Calculated properties

[B3LYP-D4/C-PCM] intermediate that forms as HCl cleaves the Cd–S bond of an aqueous Cd(OH)(H2O)2-SH cluster representing CdS, 3 further explicit waters, etchant at 1 mol/L, its parts already together, a path on which the metal first binds the new group; at this point: with the bond whole and a new group other than water on the metal: Cd-S distance (bond to the leaving group) = 2.471 Å, Cd-Cl distance (new bond) = 2.475 Å, angle between the new bond and the bond to the leaving group = 140 degrees
[r2SCAN+rVV10//rev-vdW-DF2] Al(C2H5)2Cl(ads) on Al3Ti(110) with Al termination (remark: the same calculation in rev-vdW-DF2 missed its lab check on binding energies; some starts fell apart, so it may be short-lived): harmonic free energy of adsorption at 10 Pa (200 °C) = -0.01 eV, harmonic free energy of adsorption at 10 Pa (300 °C) = 0.26 eV
[TASK on r2SCAN geometries] W-doped rutile GeO2 (P42/mnm) with 4.17% of the Ge sites substituted (1.5×10²¹ cm⁻³), supercell with periodic neutral dopants, lattice constants from r2SCAN for the undoped host, mmm site, no spin-orbit (remark: not checked against measurements; another form is close in energy, and other methods may prefer it): share of the conduction band edge on W = 0.5 %, spin splitting of the conduction band edge (minority minus majority) = 0.036 eV
[PBEsol ΔSCF on r2SCAN+rVV10 geometries] bare Ir(111), surface Ir atom (bonded to 9 Ir, and to Cl and W of the adsorbate; 0.1 Å above the adsorbate-free surface's top heavy atom; one of 2 alike) beside the adsorbed product of the step WCl4* → WCl3* + Cl* (earlier: WCl5 dissociates at its bond to Cl), coverage 0.98 per nm² (remark: its lab check passed, but had no case like this; the product may have lower forms): core-level Ir 4f7/2 binding energy (from the Fermi level, calibrated to one measured line) = 60.53 eV, core-level Ir 4f7/2 binding-energy shift (relative to the substrate's own line) = -0.28 eV
[r2SCAN] a Ga dangling bond (backed by three N) near the interface of SiO2 on the polar faces of Al0.25Ga0.75N, 0.6 Å into the Al0.25Ga0.75N from interface 1, the metal face, (0001), of Al0.25Ga0.75N against SiO2, total charge 0, reaction: Ga• + H2O → Ga-OH + H (remark: one path at one site in one model; the released atom ends up bonded, not free; more than one step, with one saddle converged; not checked against measurements): energy of the transition state relative to the neutral dangling bond alone and H2O in the gas = -0.63 eV
[optB88-vdW on rev-vdW-DF2 geometries] Si(110) with every atop Si site capped by one H atom, ordered monolayer of the alkyne C10H18 (Si-H* + R-C≡CH → Si-CH=CHR*, R = octyl), 2-molecule cell, 4.79 molecules/nm² (remark: this kind of calculation missed its lab check; such changes were mostly too negative): change in work function on coating (the step in the vacuum level, with no band bending) = -1.08 eV
[r2SCAN+rVV10] free-standing (110)-cut membrane of rutile-structured TiO2 (P42/mnm) comprising 6 cationic layers, 2×1 in-plane supercell, bare slab, 1 Ta replacing Ti plus 1 N replacing O in a 38 Å² cell, dopants in the film's middle layers (remark: not checked against measurements): mean effective coordination number of Ta = 5.9, mean bond length of Ta = 1.984 Å, mean Bader charge of Ta = 2.90 e, mean number of cations bound to N = 3, mean bond length of N = 1.930 Å, mean Bader charge of N = -1.40 e
[r2SCAN] a-La2O3/a-SiO2 interface with a nearby oxygen vacancy, 2.4 Å deep in amorphous La2O3 measured from interface 1, site bonded to 3 La atoms, Fermi level at its own VBM, O2 molecules as reservoir (remark: one site in one model; not checked against measurements): formation energy (charge +1) = 2.68 eV, formation energy (charge 0) = 5.86 eV
[r2SCAN ΔSCF on r2SCAN+rVV10 geometries] clean (0001) surface of hexagonal La2O3, F atom (bonded to 3 La of the surface) of reacted SF6 (split into F4S (on La) and 2 × F (on La)), coverage 0.83 × 10¹⁴ cm⁻² (remark: its lab check passed, but had no case like this; other products may be lower; a little less sure, as it converged slowly): core-level F 1s binding energy (from the vacuum level of the adsorbate-free surface, calibrated to one measured line) = 688.16 eV
[ωB97M-V//ωB97X-D3(BJ)] gas-phase protolysis Pt(CH3)3Cp + CH3SH → Pt(CH3S)(CH3)2Cp + CH4: Eckart tunneling factor at the highest transition state (100 °C) = 3.1, Eckart tunneling factor at the highest transition state (200 °C) = 1.9, Eckart tunneling factor at the highest transition state (300 °C) = 1.5, Eckart tunneling factor at the highest transition state (400 °C) = 1.4
[a mean-field microkinetic model on optB88-vdW//rev-vdW-DF2 (worse than guessing on published processes)] NiAl by thermal atomic layer deposition, Ni(iPr-amd)2, Al(CH3)2Cl, H2 (ABC sequence), on Al-terminated NiAl(100), doses: 10 Pa for 2 s then 100 Pa for 10 s then 100 Pa for 10 s, with 5 s purges, iPr-amd: N,N'-diisopropylacetamidinate (remark: this model missed its lab check; the model has no sink for the precursor's carbon, so any that stays limits growth; no growth of NiAl, with solid AlN favoured; that may be false, as this functional puts deposition too far uphill; not yet steady): net Al growth per cycle (100 °C) = 0.0098 atoms/nm², net Ni growth per cycle (100 °C) = 0.010 atoms/nm²
[harmonic transition-state theory on r2SCAN+rVV10//rev-vdW-DF2] elementary step SiH2Cl2* → SiHCl2* + H* on the Si termination of Mo3Si(110) at 5.9 nm⁻² I precoverage, supercell area of 1.35 nm² (remark: the same calculation in rev-vdW-DF2 missed its lab check on clean surfaces' barriers; an adsorbed state may be short-lived): log10 of the forward rate constant in s⁻¹ (200 °C) = -0.1, log10 of the forward rate constant in s⁻¹ (300 °C) = 2.0, log10 of the forward rate constant in s⁻¹ (400 °C) = 3.4, log10 of the backward rate constant in s⁻¹ (300 °C, per site at unit coverages) = 12.7
[DD-RSH-CAM] zinc-blende GaSb [F-43m], Br replacing Sb (Br(Sb)) (remark: an unsure finite-size correction; not converged with the cell's size; spin-orbit coupling matters here, and is left out): transition level above valence band (+1/0) = 0.80 eV, transition level below conduction band (+1/0) = 0.21 eV
[PBEsol on r2SCAN geometries] hexagonal Pd2Si [P-62m], vacancy-mediated Hf diffusion, replacing palladium, with a palladium-site vacancy as its partner (remark: not checked against measurements; the whole cell distorts, so it may depend on the cell's size): solute-vacancy binding energy (positive if they attract) = 0.13 eV
[harmonic transition-state theory on rev-vdW-DF2] H loss from adsorbed AlH(CH3)2 to give Al(CH3)2* and H* on the Al/Rh termination of RhAl(110) after preadsorption of 3.0 CH2CHCH2/nm², supercell area of 1.01 nm² (remark: this method missed its lab check on clean surfaces' barriers): log10 of the forward rate constant in s⁻¹ (200 °C) = 11.7, log10 of the forward rate constant in s⁻¹ (300 °C) = 11.9, log10 of the forward rate constant in s⁻¹ (400 °C) = 12.1, log10 of the backward rate constant in s⁻¹ (300 °C, per site at unit coverages) = 10.3, log10 of the reaction probability per collision from the gas (300 °C, if the layer doesn't block it) = 0.0
[PBEsol ΔSCF on r2SCAN+rVV10 geometries] pristine (001) facet of m-ZrO2, surface Zr atom (bonded to 5 O, and to O of the adsorbate; 0.9 Å below the adsorbate-free surface's top heavy atom) beside reacted MeOH (split into CH3O (on Zr) and H (on O)), coverage 0.93 × 10¹⁴ cm⁻² (remark: its lab check passed, but had no case like this; the surface is metastable, as it has a lower form; its calibration, in a metal, may not carry over; other products may be lower; less sure for a transition metal in a compound): core-level Zr 3d5/2 binding energy (from the vacuum level of the adsorbate-free surface, calibrated to one measured line) = 186.90 eV
[r2SCAN+rVV10] HfO2(001) (monoclinic, hydroxylated, bridging OH at 7.6 nm⁻²), Al atom (in AlCl2; bonded to 2 Cl, and to 3 O of the surface) of the adsorbed product of the step O-H* + AlCl3 → O-AlCl2* + HCl, coverage 0.95 × 10¹⁴ cm⁻² (remark: the product may have lower forms): shortest bond length Al-Cl = 2.14 Å, longest bond length Al-Cl = 2.30 Å, shortest bond length Al-O (to the surface) = 1.80 Å, longest bond length Al-O (to the surface) = 1.94 Å, height above the adsorbate-free surface's top heavy atom = 0.7 Å
[r2SCAN] cubic ZrC [Fm-3m], Sb replacing C (Sb(C)): Bader charge of Sb = -1.05 e, magnetic moment of Sb = 0 μB, relaxation volume = 21.6 Å³, shortest Sb-Zr distance = 2.60 Å, shortest Sb-C distance = 3.37 Å
[PBEsol ΔSCF on r2SCAN+rVV10 geometries] pristine (10-10)-oriented slab of wurtzite-phase ZnO, surface Zn atom (bonded to 3 O, and to O of the adsorbate; level with the adsorbate-free surface's top heavy atom; one of 2 alike) beside reacted hexafluoroacetylacetone (enol) (split into C5HF6O2 (on Zn) and H (on O)), coverage 0.75 × 10¹⁴ cm⁻² (remark: its lab check passed, but had no case like this; its calibration, in a metal, may not carry over; other products may be lower): core-level Zn 2p3/2 binding energy (from the vacuum level of the adsorbate-free surface, calibrated to one measured line) = 1026.24 eV
[transition-state theory on r2SCAN+rVV10] amorphous Nb2O5, reaction Nb-O + NH3 → Nb-NH2 + H-O of one molecule with one Nb-O bond, at one 3.39 Å bond picked for a low transition state, with the attacked Nb bonded to 5 O, and the leaving O to 2 Nb at angles of 113° and 134° to the bond (remark: not checked against measurements; a learned potential made the glass; other bonds change too; may be several orders of magnitude too high; the search is unsure in glasses with a metal; includes the molecule's move from another atom, where it may react more easily; the attacked bond doesn't fully break; no tunnelling or back reaction): log10 of the rate constant in s⁻¹ (once the molecule is beside the bond, 25 °C) = -2.0
[PBEsol ΔSCF on r2SCAN+rVV10 geometries] pristine Rh(111), Cl atom (bonded to 3 Rh of the surface; one of 2 alike) of the adsorbed product of the step TiCl3* → TiCl2* + Cl* (earlier: TiCl4 dissociates at its bond to Cl), coverage 1.01 × 10¹⁴ cm⁻² (remark: its lab check passed, but had no case like this; the product may have lower forms): core-level Cl 2p3/2 binding energy (from the Fermi level, calibrated to one measured line) = 198.70 eV
[harmonic transition-state theory on r2SCAN+rVV10//rev-vdW-DF2] elementary step Si3H8* → SiH3SiH2SiH2* + H* on the Si termination of NbSi2(10-12) at 16.9 nm⁻² Nb precoverage, supercell area of 1.53 nm² (remark: the same calculation in rev-vdW-DF2 missed its lab check on clean surfaces' barriers; the surface itself rearranges; the layer rearranges into a lower form than its reference; an adsorbed state may be short-lived; the layer is metastable; no saddle, as the path falls straight to the products; may be too fast, as any rise to the separated fragments isn't counted; a reactant or product has no intact minimum; further bonds break past the saddle): log10 of the backward rate constant in s⁻¹ (300 °C, per site at unit coverages) = -10.6
[LAK on r2SCAN geometries] amorphous InGaO_x (In/Ga = 2/1), O atom (bonded to 3 In and 1 Ga; 3.92 Å from the defect) at interstitial H (charge -1; as H on metal; nearest metals In at 2.0 Å, In at 2.0 Å, Ga at 3.0 Å, Ga at 3.2 Å and In at 3.5 Å) (remark: such values missed their lab check; a learned potential made the glass; usually not the lowest form at this charge; includes a lasting rearrangement of the glass): quadrupole coupling C_Q of ¹⁷O = 2.20 MHz
[r2SCAN-D4/SMD//B3LYP-D4] acidic hydrolytic cleavage of the Ti-O bond joining Ti(OH)3 and OSi(OH)3 by H3O⁺ in aqueous solution, as a cluster model of titanium silicate, extra explicit H2O: 3, etchant: 1 mol/L, reaction type: hydrolysis (remark: this method missed its lab check; includes the metal's uptake of water; the metal may hold too few waters; forms with a further bridge, which can be much lower, were left out): Gibbs energy of the reactant complex relative to the separated reactants (25 °C) = 2.9 kJ/mol, Gibbs energy of the transition state relative to the separated reactants (Ti-O breaks, 25 °C) = 31.6 kJ/mol, Gibbs energy of the product complex relative to the separated reactants (25 °C) = 20.6 kJ/mol